Calculated properties

formula; space group; case; functional; remark; result
wurtzite BeO; P63mc; Si_Be defect; r2SCAN with HSE06 band edges; a further charge may be stable; "highest stable charge 2 e; lowest stable charge -4 e"
a-In–Ga–Zn–O with cation ratio In:Ga:Zn = 3:1:2; -; "O atom (neighbours Zn at 1.97 Å (which has 5 O), In at 2.10 Å (5 O), In at 2.18 Å (5 O), In at 2.27 Å (5 O); 2.55 Å from the defect) at an O vacancy holding one H (charge +1; as H on metal; the missing O was bonded to 4 In; nearest metals In at 2.1 Å, In at 2.3 Å, In at 2.3 Å, In at 2.5 Å and Ga at 3.5 Å)"; LAK ΔSCF on r2SCAN geometries; "not checked against measurements; a learned potential made the glass; without the cell's charged background, about 0.2 eV higher per unit of positive charge"; core-level O 1s binding-energy shift (relative to its element's mean in the defect-free film) 0.14 eV
an isolated pair of neutral Au and Tl atoms; -; lowest electronic state found, relative to the separate atoms; scalar-relativistic ωB97M-V; not checked against measurements; "interaction energy (0.45 Å apart) 8301.3 eV; interaction energy (0.5 Å apart) 5777.1 eV; interaction energy (0.6 Å apart) 3040.7 eV; interaction energy (0.7 Å apart) 1720.7 eV; interaction energy (0.8 Å apart) 1015.8 eV; interaction energy (0.9 Å apart) 621.1 eV"
aqueous cleavage of the B-O bond of B(OH)2-OSi(OH)3 (a cluster model of borosilicate glass) by HF2⁻ with NH4⁺; -; microsolvated by 3 additional H2O, c(preassociated etchant) = 1 mol/L, associative path; LC-ωPBE-D3(BJ)/SMD//B3LYP-D4; this method missed its lab check; Gibbs energy of the product complex relative to the separated reactants (25 °C) -6.8 kJ/mol
parallel heterobilayer of HfS2 on ZrS2 with AbC BcA stacking; -; stacking sequence read from the bottom up, capital letters denote anions, lattice-matched by strain; LDA; not checked against measurements; calculated band gap 0.75 eV
corundum (Al2O3); -; C_Al–Va_O, charge +1, C1 symmetry, local vibrational mode: the 2nd highest of 2, mainly a stretch of O-C; HSE06 at r2SCAN's lattice; its lab check passed, but had no case like this; harmonic wavenumber 1123 cm-1
Σ13 (320)[001] symmetric tilt grain boundary in rock-salt MgO; -; -; r²SCAN; not checked against measurements; "work of separation to the crystal's plain, relaxed faces 2.37 J/m²; work of cleaving the perfect crystal on the boundary's planes 4.17 J/m²"
amorphous InGaZnO4; -; O atom (bonded to 2 In and 1 Ga at 1.84 to 2.17 Å), defect-free, quenched sample 4; r2SCAN with semicore states; "such values missed their lab check; a learned potential made the glass"; quadrupole coupling C_Q of ¹⁷O 5.39 MHz
V_O near the a-ZrO2/a-SiO2 interface; -; 5.6 Å from interface 1 in a-ZrO2, coordinated by 3 Zr; HISS; "one site in one model; a lower structure may be missing; the same calculation in HSE06 missed its lab check"; transition level above valence band of amorphous ZrO2 (+2/+1) 4.59 eV
gaseous Sc(OMe)2⁻; -; singlet, anion of: dimethoxoscandium; B2GP-PLYP-D3(BJ)//ωB97X-D3(BJ); -; electronic energy of the triplet relative to the singlet 0.77 eV
4H-SiC; P63mc; interstitial N next to interstitial N, 4H polytype, charge -1, spin 1/2, about C1 symmetry, nucleus: C with 4 Si at 1.82 to 1.94 Å, 2.36 Å from the atom with the most spin; r2SCAN on HSE06 geometries; "this charge is never the stable one; in a test radical the isotropic part was over 25% off the all-electron value"; "isotropic ¹³C hyperfine coupling a 51.0 MHz; axial ¹³C hyperfine coupling b (A∥ = a + 2b) 6.40 MHz"
gaseous Rh(C2H4)⁺; -; cation of: (ethylene)rhodium; ωB97M-V//ωB97X-D3(BJ); -; ground-state spin multiplicity 3
polar o-Hf0.5Zr0.5O2 with 6.25% of the cations replaced by Ti; -; ε_biax = -2%, (111) film, one Hf15Zr15Ti2O64 SQS, monodomain, axes: 1 long, 3 along P (P = 0 in fluorite); r²SCAN; not checked against measurements; piezoelectric constant d33,f of a clamped film (along its normal) -3.05 pm/V
bare Pt(111); -; ordered monolayer of the thiol C11H24S (R-SH → RS* + ½ H2, R = undecyl), 3.75 molecules per nm², 1 per cell; optB88-vdW on rev-vdW-DF2 geometries; not checked against measurements; reaction energy per molecule (from the uncoated surface and the gas, negative if favourable) -2.74 eV
HBr/a-HfO2 (coverage 7.5 nm⁻², clean starting surface); -; removal of one surface atom as H2O(g), surface unit cell of 1.20 nm²; rev-vdW-DF2//r2SCAN+rVV10; "not checked against measurements; a rebuilt layer, which a real surface needn't reach; an upper bound; one patch of a glass that a learned potential made"; removal energy (at the easiest site found, with any ligands taken from the surface) 1.27 eV
beta-Ga2O3; -; Ga_i defect, μ_tot(q = +3) = 0 μB, μ_tot(q = +2) = 1 μB; r²SCAN; "one charge is never the lowest (negative U); the host also self-traps holes; such values missed their lab check"; emission width at 0 K (hole capture at charge +2) 0.60 eV
polar α-In2Se3-type monolayer Ga2S3 covered with a monolayer of WS2; -; WS2 (2×2) rotated 30° on the four-coordinate face of the polar monolayer (√3×√3), the latter strained to match and polarized toward the interface; rev-vdW-DF2; not checked against measurements; "interlayer binding energy 15.27 meV/Å²; interlayer spacing between the facing atomic planes 3.370 Å; electrostatic potential step (vacuum above minus below) 1.306 V"
isolated system of one neutral selenium atom and one neutral silver atom; -; spin-polarized (unrestricted), lowest state found; scalar-relativistic r2SCAN; spin-contaminated, so the true ground state's may differ; net number of unpaired spins (0.35 Å apart) 1
SiO2 (amorphous, dried, strained and exposed Si, free OH: 1.4/nm²); -; N atom (bonded to 2 C and Hf, and to Si of the surface) of intact adsorbed Hf(NEtMe)4, adsorption density 0.69 nm⁻²; r2SCAN ΔSCF on r2SCAN+rVV10 geometries; "its lab check passed, but had no case like this; one small patch, and a learned potential made the glass; the surface is metastable, as it has a lower form; at best metastable, as a reacted form is lower"; core-level N 1s binding energy (from the vacuum level of the adsorbate-free surface, calibrated to one measured line) 404.80 eV
HF adsorbed on bare Ir(111); -; coverage 0.98 per nm², intact; RPA@PBEsol//r2SCAN+rVV10; not checked against measurements; adsorption energy (negative if bound) -0.02 eV
clean (110)-oriented GaSb surface; -; reaction P (adatom) + Sb (top layer) → P (top layer) + Sb (adatom) (an adatom's exchange into the top layer), surface cell area 1.58 nm²; r2SCAN+rVV10; -; "zero-point correction to the activation barrier -0.01 eV; zero-point correction to the reaction energy 0.00 eV"
the gas-phase reaction In(OtBu) → In(OH) + Me2C=CH2; -; -; CCSD(T)//PBE0-D3(BJ); not checked against measurements; reaction enthalpy at 298 K 59.5 kJ/mol
gas-phase reaction GeH4 + HCl → GeH3Cl + H2; -; -; transition-state theory with Eckart tunneling on CCSD(T)//ωB97X-D3(BJ); "the same calculation in ωB97M-V missed its lab check on rates; its basis overbinds saddles with such heavy atoms, so the barrier is probably too low"; "log10 of the rate constant in cm³ molecule⁻¹ s⁻¹ (100 °C, high-pressure limit) -37.1; log10 of the rate constant in cm³ molecule⁻¹ s⁻¹ (200 °C, high-pressure limit) -31.7; log10 of the rate constant in cm³ molecule⁻¹ s⁻¹ (300 °C, high-pressure limit) -28.1; log10 of the rate constant in cm³ molecule⁻¹ s⁻¹ (400 °C, high-pressure limit) -25.6"
isolated system of one neutral helium atom and one neutral silver atom; -; lowest state identified, atoms colliding head-on, vs. initial relative kinetic energy; scalar-relativistic ωB97M-V; not checked against measurements; "distance of closest approach (at 1000 eV) 0.2755 Å; distance of closest approach (at 3000 eV) 0.1552 Å"